Computed values

Formula, Case, Method, Remark, Molecular adsorption energy (negative if bound) [eV]
amorphous InGaZnO₄ with 6.9×10¹⁴ OH/cm², "HfCl4 adsorbed on a full inhibitor layer of (dimethylamino)trimethylsilane (bound by SiMe3(NMe2) + H* → SiC3H9* + C2H7N; 3.4 per nm²), less one molecule per cell,, slab cell with a surface area of 1.16 nm²", HSE06-D3(BJ)//r2SCAN+rVV10, not checked against measurements; it binds more strongly between the inhibitors; one patch of a glass that a learned potential made; the slab has a lower form, -0.65